compound	case	theory	remark	BE(Ge 3d5/2) relative to E_vac of the surface prior to adsorption (single-line experimental calibration) [eV]	Ge 3d5/2 BE shift from the substrate signal [eV]	initial-state contribution to the Ge 3d5/2 core-level shift relative to the substrate peak [eV]	Ge 3d5/2 XPS shift due to final-state effects, measured from the substrate's own peak [eV]
clean Ge(100)-p(2×2) surface with asymmetric dimers	surface Ge atom (bonded to 3 Ge, and to N of the adsorbate; 0.6 Å below the adsorbate-free surface's top heavy atom) beside the adsorbed product of the step Ta(NMe2)5 → Ta(NMe2)4* + NMe2*, coverage 0.78 per nm²	r2SCAN ΔSCF on r2SCAN+rVV10 geometries	its lab check passed, but had no case like this; a 3p hole stands in for the 3d one; the product may have lower forms	34.39	0.59	0.49	0.10